Simulation summary

CrB contact to InAs(110) by r2SCAN with HSE06 band edges (remark: this method failed its lab check) → n-type SBH -0.57 eV, p-type SBH 0.82 eV
CuBr(110)/ZnSnAs2(110) by r2SCAN+rVV10 (remark: not checked against measurements) → valence band offset (CuBr relative to ZnSnAs2) 0.16 eV, conduction band offset (CuBr relative to ZnSnAs2) 0.75 eV
Pd(001)/rock salt-type NaCl(110) interface by r2SCAN+rVV10 with HSE06 band edges → n-type SBH 2.86 eV
Co2Si on GaAs(001) by r2SCAN with HSE06 band edges (remark: this method failed a lab check: a barrier's change between two contacts on one III–V crystal; this method failed a lab check: a barrier's change between two nitrides or other such compounds on Si or Ge) → n-type SBH 0.70 eV, p-type SBH 0.53 eV
Pt3Sn(111)/Al2O3(0001) (corundum type) interface by r2SCAN+rVV10 with HSE06 band edges → n-type SBH 5.14 eV
FeAs2(010) with a Zr2Si(101) overlayer by r2SCAN+rVV10 (remark: this method failed a lab check: work of separation) → ideal work of separation (W_sep) 3.00 J m-2
InAs1−xPx (x = 0.5)/InAs1−xPx (x = 0.1875) grown on GaSb(001) by HSE06 + SOC → conduction band offset (InAs0.8125P0.1875 relative to InAs0.5P0.5) -0.138 eV, valence band offset (InAs0.5P0.5 relative to InAs0.8125P0.1875) -0.079 eV, computed bandgap of InAs0.5P0.5 0.610 eV, computed bandgap of InAs0.8125P0.1875 0.393 eV
CuPd(110) on KTaO3(110) (cubic perovskite structure) by r2SCAN+rVV10 (remark: this method failed a lab check: a work of adhesion's change between two substrates) → separation work 0.89 J m-2, work of adhesion (lesser of the work of separation and twice the metal surface energy) 0.89 J m-2, equilibrium contact angle 123 degrees
Fm-3m VN(100) on P-3m1 MgI2(0001) by r2SCAN+rVV10 → shortest film–substrate distance 3.45 angstrom, interface dipole Δ 0.20 eV
Fm-3m TaC(100) on F-43m YNiSb(100) by r2SCAN+rVV10 → shortest film–substrate distance 1.82 angstrom, interface dipole Δ 0.12 eV
Pd(111) with an AlN(11-20) overlayer by r2SCAN+rVV10 (remark: this method missed its lab check) → out-of-plane optical permittivity ε∞,⊥ of the film 4.20
Li2Te(111)/Sb2Se3(100) by r2SCAN+rVV10 with HSE06 band edges → valence band offset (Li2Te relative to Sb2Se3) 0.53 eV, conduction band offset (Li2Te relative to Sb2Se3) 2.11 eV
CdCl2(0001) with an As(0001) overlayer by r2SCAN+rVV10 → shortest film–substrate distance 3.77 angstrom, interface dipole Δ 0.02 eV
HfSe3(10-1) with an InF3(10-14) overlayer by r2SCAN+rVV10 → ideal work of separation (W_sep) 0.75 J m-2, shortest film–substrate distance 2.09 angstrom, interface dipole Δ -0.61 eV
P42/mnm TaO2(100) on R-3m CuRhO2(11-20) by r2SCAN+rVV10 (remark: this method failed a lab check: work of separation) → ideal work of separation (W_sep) 2.60 J m-2
Pm-3m Ni3Si(111) on P63/mmc MoSe2(0001) by r2SCAN+rVV10 → shortest film–substrate distance 2.40 angstrom, interface dipole Δ 0.49 eV